Simulation summary

[LDA] ZrTaMo2S8 [P-6m2]: electronic density of states near the Fermi level (within about 0.4 eV) = 0.287 states/eV per atom
[r2SCAN] Zr3Fe [Cmcm], (1 0 0)-oriented surface, 4.9 Å thick: calculated electronic band gap = 0.00 eV
[LDA] MoNi2Zn, slab model of the (110) surface, film thickness ~7 Å: calculated electronic band gap = 0.00 eV
[LDA] LiLuSTe [P3m1]: direction-averaged optical dielectric constant = 6.596, isotropically averaged refractive index n(λ → ∞) = 2.568, ne − no = -0.525
[r2SCAN] Ca3Pd, slab model of the (010) surface, ≈10 Å thick, Ca → Sr substitution at the outermost Ca sites: calculated electronic band gap = 0.00 eV
[SCAN+rVV10] scheelite-type HfGeO4, point defect As_Ge, with 12.5% arsenic: M_tot per cell = 0.999 Bohr magnetons, max. atomic spin moment ms = 0.239 Bohr magnetons
[HSE06] TaNb6Ru7 [P-1], point defect Hf_Nb (8-fold site), substituted fraction x = 1/12: electronic density of states near the Fermi level (within about 0.4 eV) = 0.263 states/eV per atom
[PET-OMat-S (machine-learned potential)] Hf2Pt2InSb [I-42d]: compression modulus = 129 GPa
[r²SCAN+rVV10] Cs4Fe2O5 [C2/c], neutral Cs vacancy (6-fold site), 44-atom cell (remark: not the ground state): M_tot per cell = 39 Bohr magnetons, max. atomic spin moment ms = 3.674 Bohr magnetons
[LDA] Hf3Te2 [I4/mmm], point defect Au_Hf (13-fold site), substituted fraction x = 1/15: electronic density of states near the Fermi level (within about 0.4 eV) = 0.556 states/eV per atom
[PBEsol+D3(BJ)] Mg2Zn3Se2Te3 [Cm], In substituting for Zn (site 1 of 3), 1 in 9 (remark: doubtful: it includes the strain energy of another functional's geometry): ΔE_sub = 1.27 eV
[HSE06] Na2SnF6 [P4_2/mnm], point defect F_i⁰, 36-atom simulation cell: calculated HOMO-LUMO gap = 4.246 eV, M_tot per cell = 1 Bohr magnetons, max. atomic spin moment ms = 0.673 Bohr magnetons
[BEEF-vdW] AgCu4Al3 [Pmma], point defect Pb_Ag, substituted fraction x = 1/4 (remark: doubtful: it includes the strain energy of another functional's geometry): ΔE_sub = 1.67 eV
[optB86b-vdW] BaSc2Pt2 [I4/mmm]: electronic density of states near the Fermi level (within about 0.4 eV) = 0.836 states/eV per atom
[r2SCAN] MgTaRh2 [I4/mmm], (1 0 0)-oriented surface, 4.2 Å thick: work function φ = 4.29 eV
[HSE06] YPd2Au8, (100) film, about 7 Å thick (on the ordered crystal's own axes), with Li for the outermost Au (remark: doubtful): electronic density of states near the Fermi level (within about 0.2 eV) = 0.327 states/eV per atom
[HISS] Ti2RuNiSb2 [I-42d], (110) surface, 6.3 Å film: EA = 3.81 eV
[PBEsol] wolframite-type MgWO4 [P2/c], Rh substituting for W, 1 in 8: M_tot per cell = 3 Bohr magnetons, max. atomic spin moment ms = 1.108 Bohr magnetons
[r2SCAN] AgCu2 [P-3m1], point defect Cd_Ag, substituted fraction x = 1/9: ΔE_sub = -0.03 eV
[r2SCAN] Hf2MoZn2 [Cmmm], (100) surface, 7.3 Å film: mean distance to the closest neighbouring atom = 2.609 Å, distance between the top and bottom atomic planes of the slab = 5.829 Å, minimum nearest-neighbour distance = 2.433 Å
[HSE06] PdZn5 [Amm2], (1 1 0)-oriented surface, 5.8 Å thick (remark: doubtful): electronic density of states near the Fermi level (within about 0.2 eV) = 0.326 states/eV per atom
[LDA] Ag3Sn4 [P-1], point defect Au_Ag (10-fold site), substituted fraction x = 1/15: electronic density of states near the Fermi level (within about 0.4 eV) = 0.377 states/eV per atom
[r2SCAN] WIr2Ga [P4/mmm], (1 1 0)-oriented surface, 6.0 Å thick: work function φ = 4.89 eV
[r2SCAN] Pt2Cu [Cmcm], (1 0 0)-oriented surface, 5.6 Å thick: work function φ = 5.30 eV
[PBEsol] Nb2MoAl [Ama2]: V/N = 16.2 Å³ per atom
[HSE03] AgBO2 [C2/c], (1 0 0)-oriented surface, 8.7 Å thick: ionisation energy = 7.01 eV
[r²SCAN+rVV10] BaCaMnTe3 [Cmcm] (remark: not the ground state): max. atomic spin moment ms = 4.446 Bohr magnetons
[r2SCAN] TiW4 [I4/m], (1 1 0)-oriented surface, 5.0 Å thick: calculated electronic band gap = 0.00 eV
[HISS] Ti5MnIr6 [P2/m], (0 0 1)-oriented surface, 13.2 Å thick (remark: not the ground state): electronic density of states near the Fermi level (within about 0.2 eV) = 0.359 states/eV per atom, DOS spin polarization near EF = -20.89 %, max. atomic spin moment ms = 4.184 Bohr magnetons
[r2SCAN] CsSnF3 [Pnma], neutral F vacancy (site 2 of 3), 40-atom cell: M_tot per cell = 1 Bohr magnetons, max. atomic spin moment ms = 0.102 Bohr magnetons
[HSE06] Zr3Pd4Sb2As2 [I-42m]: electron effective mass = 0.27 mₑ
[r2SCAN] RhPt2Zn [I4/mmm], point defect V_Pt⁰, 32-atom simulation cell (remark: doubtful): M_tot per cell = 7.247 Bohr magnetons